First-principles data

monoclinic ordered Ge0.5Si0.5O2 (space group P21), shear strain of +1.5% between the [001] and [010] directions by DFT-PBEsol -> mean electron mass 0.67 m_e
orthorhombic Ga2AlN3 (space group Fmm2) by LAK -> mean electron mass 0.23 m_e
trigonal Sc2YLaO6 (space group P-3m1), shear strain of +5.4% between the [11-20] and [0001] directions by DFT-PBEsol -> mean electron mass 0.95 m_e
tetragonal Al3PAs2 (space group I-4m2) by WC (remark: doubtful) -> mean electron mass 0.32 m_e
CdZnIn4O8 (space group F-43m) by DFT-PBE -> mean electron mass 0.16 m_e
Hf2GeSiO8 (space group I-4) by LAK -> mean electron mass 1.48 m_e
rhombohedral AlGa6P3As4 (space group R3m), (0001) in-plane biaxial strain of -1% by RPBE -> mean electron mass 0.20 m_e
orthorhombic ZnMg5O6 (space group Cmmm), under 7.5 GPa pressure by DFT-r2SCAN -> mean electron mass 0.36 m_e
triclinic ordered W0.5Mo0.5Te0.5Se1.5 (space group P1), [001] axis strained uniaxially by +1% by rVV10 (remark: doubtful: it relaxed to a cell whose proportions differ from the given one's by over 8%) -> mean electron mass 0.62 m_e
rhombohedral Zn7S4Se3 (space group R3m) by DFT-PBE -> mean electron mass 0.13 m_e
cubic cesium tin(IV) iodide (space group Fm-3m), [111] axis strained uniaxially by -0.75% by DFT-PBE (remark: doubtful: the gap is so narrow that the bands may be inverted) -> mean electron mass 0.25 m_e
TaVO5 (space group P21/m) by DFT-PBEsol (remark: doubtful) -> mean electron mass 2.99 m_e
CsPbClBr2 (space group P4/mmm), -3% uniaxial strain along [100] by DFT (LDA) -> mean electron mass 0.16 m_e
rhombohedral ordered Sc0.5In0.5N (space group R-3m) by DFT (LDA) -> mean electron mass 0.69 m_e
PbCaZr2O6 (space group P4/mmm) by WC (remark: doubtful) -> mean electron mass 0.70 m_e
trigonal ordered Hf0.5Zr0.5SSe (space group P3m1), (0001) in-plane biaxial strain of +1.2% by PBE+D3(BJ) -> mean electron mass 0.56 m_e
orthorhombic ordered Sn0.75Si0.25O2 (space group Immm) by revPBE -> mean electron mass 0.23 m_e
wurtzite boron phosphide, (0001) in-plane biaxial strain of -1% by DFT-PBE -> mean electron mass 0.35 m_e; vs expt.: unstrained BP (zincblende, F-43m): electron mass = 0.67 m_e (300 K)
monoclinic SnGe2C3 (space group Cc), P1 configuration by DFT-PBEsol -> mean electron mass 0.32 m_e
trigonal ZnMg2O3 (space group P-3m1), (0001) in-plane biaxial strain of +2% by DFT-r2SCAN -> mean electron mass 0.37 m_e
tetragonal YGa2InN4 (space group P-42m) by DFT-PBEsol -> mean electron mass 0.17 m_e
tetragonal CTiO4 (space group I41/amd) by DFT-PBEsol -> mean electron mass 5.14 m_e
tetragonal ordered W0.5Mo0.5O3 (space group I4/mmm) by DFT-PBEsol (remark: doubtful: the gap is so narrow that the bands may be inverted) -> mean electron mass 0.21 m_e
NaBiS2 (space group I41/amd), +2% biaxial strain in the (001) plane, other dimensions held by DFT-PBEsol -> mean electron mass 0.15 m_e
monoclinic InKP2S7 (space group C2), (010) in-plane biaxial strain of +3%, no out-of-plane cell relaxation by DFT-r2SCAN -> mean electron mass 1.31 m_e
rhombohedral Ga2InScO6 (space group R3) by DFT-r2SCAN -> mean electron mass 0.32 m_e
orthorhombic Hf3N2O3 (space group Cmcm), [001] axis strained uniaxially by +1.5% by DFT-r2SCAN -> mean electron mass 0.92 m_e
orthorhombic Sn2ScKO6 (space group Amm2) by mBJ -> mean electron mass 0.31 m_e
InAl2N3 (space group Cc) by revPBE -> mean electron mass 0.24 m_e
rhombohedral IGZO (space group R3m), (0001) in-plane biaxial strain of -1.5% by DFT-PBE -> mean electron mass 0.19 m_e; vs expt.: unstrained InGaZnO4 (amorphous): electron mass = 0.34 m_e
rhombohedral ordered In1.5Al0.5O3 (space group R-3), ordered, space group R3, 12% unlike pairs by DFT-PBE -> mean electron mass 0.19 m_e
ordered W0.25Mo0.75S2, two-dimensional (2D) nanosheet, uniaxially strained by +3% along a shortest lattice vector by DFT-r2SCAN -> mean electron mass 0.38 m_e